Computed values

Within r2SCAN with HSE06 band edges, N replacing O in coesite (silicon dioxide) (frac. coords [0.21, 0.46, 0.98], Wyckoff symbol 8f) is found to have a transition level above valence band (+1/0) of 1.35 eV, a transition level below conduction band (+1/0) of 6.36 eV, a transition level above valence band (0/-1) of 3.58 eV and a transition level below conduction band (0/-1) of 4.12 eV. Within HSE06 hybrid DFT, Al on Zr's site next to Mg on Hf's site in HfZrO4 [Pc] (an ordered alloy) (remark: the host may rearrange around Al_Zr–Mg_Hf(-1); Al_Zr–Mg_Hf can rearrange into a lower defect) is found to have a transition level above valence band (-1/-3) of 1.54 eV and a transition level below conduction band (-1/-3) of 4.05 eV. Within r2SCAN+rVV10 with HSE06 band edges, interstitial H in Cu₂SiTe₃ [Cc, monoclinic] is found to have a transition level above valence band (0/-1) of 0.03 eV and a transition level below conduction band (0/-1) of 0.84 eV. Na on Sr's site in SrSeO3 [P21/c] was studied in r2SCAN+rVV10 with HSE06 band edges (remark: further charges may be stable), where its transition level above valence band (0/-1) equals 1.01 eV and its transition level below conduction band (0/-1) equals 4.87 eV. A S vacancy in chalcopyrite silver thiogallate was studied in DD-RSH-CAM, where its transition level above valence band (+2/0) equals 1.17 eV, its transition level below conduction band (+2/0) equals 1.66 eV, its transition level above valence band (0/-1) equals 2.35 eV, its transition level below conduction band (0/-1) equals 0.48 eV, its transition level above valence band (-1/-2) equals 2.80 eV and its transition level below conduction band (-1/-2) equals 0.03 eV. Within HSE06 hybrid DFT, Se vacancy in Bi2GeSe4 [R-3m] (site 6c at 0 0 0.13) (remark: further charges may be stable) is found to have a transition level above valence band (+2/+1) of 0.86 eV, a transition level below conduction band (+2/+1) of 0.00 eV, a transition level above valence band (+1/0) of 0.86 eV and a transition level below conduction band (+1/0) of 0.00 eV. Within r2SCAN+rVV10 with HSE06 band edges, Br replacing Se in Y₂TeSe₂ [Immm, orthorhombic] is found to have a transition level above valence band (+1/0) of 2.11 eV and a transition level below conduction band (+1/0) of 0.03 eV. Within HSE06 hybrid DFT, a Bi antisite on the Ga site in GaBiTeO₆ [P312, trigonal] (remark: further charges may be stable) is found to have a transition level above valence band (+2/0) of 1.28 eV and a transition level below conduction band (+2/0) of 2.31 eV. The La-Si pair (La_Al–Si_Al) in alpha-aluminum oxide [R3̄c, rhombohedral] was studied in PBE0 (remark: some electrons of La_Al–Si_Al(-3) may be the host's own), where its transition level above valence band (-1/-3) equals 7.88 eV. Within r2SCAN+rVV10 with HSE06 band edges, Zn vacancy in ZnAlSbTe [R3m] (remark: further charges may be stable) is found to have a transition level above valence band (-1/-2) of 0.78 eV and a transition level below conduction band (-1/-2) of 1.27 eV. A S vacancy in 4H-tin(IV) sulfide (2a site at (0, 0, 0.12)) was studied in HSE06 hybrid DFT (remark: further charges may be stable), where its transition level above valence band (+2/+1) equals 1.29 eV, its transition level below conduction band (+2/+1) equals 0.86 eV, its transition level above valence band (+1/0) equals 1.33 eV and its transition level below conduction band (+1/0) equals 0.82 eV. Se vacancy in rock-salt MgSe [Fm-3m] was studied in HSE06 hybrid DFT (remark: further charges may be stable), where its transition level above valence band (+2/+1) equals 1.87 eV, its transition level below conduction band (+2/+1) equals 0.79 eV, its transition level above valence band (+1/0) equals 2.12 eV and its transition level below conduction band (+1/0) equals 0.53 eV. Within HSE06 hybrid DFT, Co replacing Sc in monoclinic ScSr₂SbO₆ (remark: further charges may be stable) is found to have a transition level above valence band (-1/-2) of 5.42 eV and a transition level below conduction band (-1/-2) of 0.29 eV. Cl on O's site in KErO2 [R-3m] was studied in r2SCAN with HSE06 band edges (remark: 4f levels left out), where its transition level above valence band (+1/0) equals 5.58 eV and its transition level below conduction band (+1/0) equals 0.06 eV. Sn on In's site in Bi2In4S9 [P-3c1] (site 4d at 1/3 2/3 0.02) was studied in HSE06 hybrid DFT (remark: further charges may be stable), where its transition level above valence band (+1/-1) equals 1.41 eV and its transition level below conduction band (+1/-1) equals 0.54 eV. Within r2SCAN with HSE06 band edges, F replacing O in ZnCdO₂ [Pna2₁, orthorhombic] (4a site at (0.06, 0.61, 0.36)) is found to have a transition level above valence band (+1/0) of 1.58 eV and a transition level below conduction band (+1/0) of 0.02 eV.